Compound  Symmetry  System  Theory  Result
scandium aluminate  C2/m  (100) facet, slab thickness = 10.6 Å  r2SCAN meta-GGA  calculated smallest direct gap 4.025 eV
fcc copper  -  neutral O in an interstitial position, 27-atom supercell  PBE+D3(BJ)  DOS near E_F (about ±0.4 eV) 0.269 states/eV per atom
Sc3In2N5  C2/m  Cd substituting for In, 12.5% Cd  DFT (PBE)  cell parameter a 10.27 angstrom; length of lattice vector b 4.589 angstrom; unit-cell parameter c 7.275 angstrom; mean distance between the dopant and its 6 nearest neighbours 2.394 angstrom; relative change in volume per atom 0.240 %
Na4Mg2Se3S  Fmm2  -  PBE0  calculated bandgap 4.08 eV